Computed values

When Gd3InN (space group Pm-3m, cubic) is calculated with r²SCAN, the shear modulus is 60 GPa and the Young's modulus is 146 GPa. When Nb6Co16Ge7 (space group Fm-3m) is calculated with r²SCAN, the formation energy is -0.21 eV/atom. We ran GGA-PBEsol on LuSc2Hf6 (space group R3m, rhombohedral) and found that its magnetic moment is 0.00 μB/atom. When Li2Eu2H5F (space group P4/mmm) is calculated with r²SCAN, the magnetic moment is 1.40 μB/atom.